## BiSbTe₃ (R3m, No. 160)
r²SCAN+rVV10 results
exfoliation energy: 19.4 meV/Å²
exfoliation energy: 63 meV/atom
layer step in vacuum level: 0.07 eV

## WO3 (P21/c), interstitial H
r²SCAN with HSE06 band edges results
transition level below conduction band (+1/0): 0.02 eV

## Sc5Ge3 (P63/mcm), (10-11) surface, ending in half a plane of Sc over Ge, Sc, ScGe, Sc, Ge, 2 Sc and Ge
r2SCAN results
work function: 3.16 eV

## VNaSi₂O₆ pyroxene, (100) face, top layer a half-occupied layer of NaV, then O, from the bulk band edges
r²SCAN+U results
electron affinity: 1.74 eV

## chalcopyrite BeSiAs2 (I-42d), interstitial As
r²SCAN with HSE06 band edges results
remark: further charges may be stable
zero phonon line (hole capture at charge -1): 0.89 eV
relaxation energy (hole capture at charge -1): 0.16 eV
mean phonon energy (hole capture at charge -1): 40 meV
lower bound on the Huang Rhys factor (hole capture at charge -1): 4.1
classical barrier to nonradiative capture (hole capture at charge -1): 0.79 eV
emission peak if radiative (hole capture at charge -1): 0.72 eV

## m-ZrO₂, scandium substituting for zirconium paired with calcium substituting for zirconium
HSE06 results
remark: the host may rearrange around Ca_Zr–Sc_Zr(0); the host may rearrange around Ca_Zr(0)
binding energy (positive if they attract) (Ca_Zr(0) + Sc_Zr(0) → Ca_Zr–Sc_Zr(0)): 0.85 eV

## BaLi₂Si (Pmmn, No. 59), (011) face, top layer LiBa, then Si
r2SCAN results
tensile surface stress averaged over directions: 0.5 N/m

## KBOF₂ (P2₁/c, No. 14), antisite oxygen on the fluorine sublattice, on the 4e position, fractional coordinates 0.42, 0.17, 0.68
r²SCAN with HSE06 band edges results
remark: further charges may be stable
zero phonon line (electron capture at charge 0): 4.88 eV
relaxation energy (electron capture at charge 0): 1.74 eV
mean phonon energy (electron capture at charge 0): 92 meV
lower bound on the Huang Rhys factor (electron capture at charge 0): 18.9
classical barrier to nonradiative capture (electron capture at charge 0): 1.41 eV
emission peak if radiative (electron capture at charge 0): 3.13 eV